Calculated properties

* Nb3Al2 (space group P4/mbm), (100) surface, 13.9 Å film: r2SCAN WF 4.2 eV